DFT results

At the r²SCAN level, lead selenide (Pb3Se4) (C2/m, No. 12) shows an average DOS within approximately ±0.2 eV of the Fermi level of 0.512 states/eV per atom. According to AM05, F2 K3 N4 Rb1 (Cm, No. 8) (under 15 GPa pressure) has an average DOS within approximately ±0.2 eV of the Fermi level of 0.332 states/eV per atom. According to HSE06, molybdenum iridium germanide (MoIrGe) (F-43m, No. 216) has an average DOS within approximately ±0.2 eV of the Fermi level of 0.700 states/eV per atom, a Fermi-surface average of vF of 4.028 10⁵ m/s, a G_Hill of 67.51 GPa, a Young's modulus (Voigt–Reuss–Hill average) of 184.5 GPa, an elastic stiffness constant C11 of 301.0 GPa and an elastic stiffness constant C12 of 195.5 GPa. According to r2SCAN+SOC, intermetallic Ti3WAl4 (C2, No. 5) has an average DOS within approximately ±0.2 eV of the Fermi level of 0.755 states/eV per atom. According to HSE06, intermetallic NiAg3 (P4/mmm, No. 123) has an average DOS within approximately ±0.2 eV of the Fermi level of 0.313 states/eV per atom, a Fermi-surface average of vF of 8.367 10⁵ m/s, a G_Hill of 30.67 GPa, a Young's modulus (Voigt–Reuss–Hill average) of 83.87 GPa, an elastic stiffness constant C11 of 144.4 GPa and an elastic stiffness constant C12 of 69.13 GPa. At the r²SCAN level, yttrium lutetium scandium oxide (Y6LuScO2) (Fm-3m, No. 225) shows an average DOS within approximately ±0.2 eV of the Fermi level of 1.239 states/eV per atom. At the r2SCAN+D3(BJ)-ATM level, intermetallic TiRhCu (C2/c, No. 15) ((010)-plane biaxial strain: +4.5%) shows an average DOS within approximately ±0.2 eV of the Fermi level of 0.506 states/eV per atom, a strain energy of 55.17 meV/atom and a mean in-plane normal stress in the tension-positive convention of 13.25 GPa. At the PBEsol level, calcium chromium nitride (Ca2CrN2) (C2/m, No. 12) shows an average DOS within approximately ±0.2 eV of the Fermi level of 0.391 states/eV per atom. At the WC level, intermetallic TiMo5 (C2/m, No. 12) shows an average DOS within approximately ±0.2 eV of the Fermi level of 0.561 states/eV per atom. According to PBEsol, intermetallic La2Pt2Zn (Immm, No. 71) has an average DOS within approximately ±0.2 eV of the Fermi level of 0.705 states/eV per atom, a G_Hill of 30.84 GPa, a Young's modulus (Voigt–Reuss–Hill average) of 84.13 GPa, a VRH Poisson's ratio of 0.364, a speed of sound (longitudinal, polycrystalline) of 3.613 km/s and a transverse sound velocity vt of the polycrystalline aggregate of 1.670 km/s. According to HSE06, intermetallic Pd4Zn3Al (I4/mmm, No. 139) has an average DOS within approximately ±0.2 eV of the Fermi level of 0.268 states/eV per atom. According to PBEsol, intermetallic MgYAu2Cd2 (P-3m1, No. 164) (+1.5% biaxial strain in (0001), no Poisson relaxation) has an average DOS within approximately ±0.2 eV of the Fermi level of 0.499 states/eV per atom, a strain energy of 6.952 meV/atom and a mean in-plane normal stress in the tension-positive convention of 3.424 GPa. At the PBEsol level, intermetallic HfNi3Zn4 (I4/mmm, No. 139) shows an average DOS within approximately ±0.2 eV of the Fermi level of 0.480 states/eV per atom, a G_Hill of 48.60 GPa, a Young's modulus (Voigt–Reuss–Hill average) of 130.8 GPa, an elastic stiffness constant C11 of 274.6 GPa, an elastic stiffness constant C12 of 54.11 GPa and an elastic stiffness constant C13 of 102.9 GPa. At the PBEsol level, Mg2Y3Sc (P4/mmm) shows an average DOS within approximately ±0.2 eV of the Fermi level of 1.455 states/eV per atom, a G_Hill of 20.50 GPa, a Young's modulus (Voigt–Reuss–Hill average) of 53.14 GPa, an elastic stiffness constant C11 of 63.19 GPa, an elastic stiffness constant C12 of 33.01 GPa and an elastic stiffness constant C13 of 39.45 GPa. At the WC level, ThCr2Si2-type LaNi2As2 ((001)-plane biaxial strain: +0.75%) shows an average DOS within approximately ±0.2 eV of the Fermi level of 0.481 states/eV per atom. At the rVV10 level, Hf1 Se3 Te1 Zr1 (P3m1, No. 156) (uniaxial [1-100] strain of -2.25%, laterally clamped) shows an average DOS within approximately ±0.2 eV of the Fermi level of 0.211 states/eV per atom, a strain energy of 3.885 meV/atom and a σ (uniaxial, tension positive) of -2.047 GPa. According to AM05+SOC, magnesium palladium antimonide (Mg2Pd3Sb) (P-3m1, No. 164) ((0001)-plane biaxial strain: -1.2%) has an average DOS within approximately ±0.2 eV of the Fermi level of 0.356 states/eV per atom. According to HSE06, Ag2SnH6 (P-3m1) (remark: doubtful: it relaxed to a cell whose proportions differ from the given one's by over 8%) has an average DOS within approximately ±0.2 eV of the Fermi level of 0.054 states/eV per atom, an elastic stiffness constant C11 of 23.25 GPa, an elastic stiffness constant C12 of 70.71 GPa, an elastic stiffness constant C13 of 1.47 GPa, an elastic stiffness constant C33 of 6.27 GPa and an elastic stiffness constant C44 of -1.36 GPa. According to LDA, YIn2S3 (P-3m1) has an average DOS within approximately ±0.2 eV of the Fermi level of 0.375 states/eV per atom. At the mBEEF level, Hf4CO3 (P4/mmm) (on the lattice of Hf4CN3) shows an average DOS within approximately ±0.2 eV of the Fermi level of 0.381 states/eV per atom. According to r²SCAN, Heusler ZrPd2Al (Fm-3m, No. 225) ((001)-plane biaxial strain: +3%) has an average DOS within approximately ±0.2 eV of the Fermi level of 0.653 states/eV per atom, a Fermi-surface average of vF of 3.919 10⁵ m/s, a strain energy of 10.70 meV/atom and a mean in-plane normal stress in the tension-positive convention of 3.639 GPa. At the SOGGA level, Cu2GeS3 (copper germanium sulfide) (Imm2, No. 44) (uniaxial [001] strain of +2.4%, laterally clamped) shows an average DOS within approximately ±0.2 eV of the Fermi level of 0.089 states/eV per atom, a strain energy of 3.277 meV/atom and a σ (uniaxial, tension positive) of 2.659 GPa. At the optB88-vdW level, intermetallic Ni2CuAl5 (Pm, No. 6) shows an average DOS within approximately ±0.2 eV of the Fermi level of 0.358 states/eV per atom. According to MS-PBEl, intermetallic CaNiCu (Imma, No. 74) has an average DOS within approximately ±0.2 eV of the Fermi level of 0.349 states/eV per atom.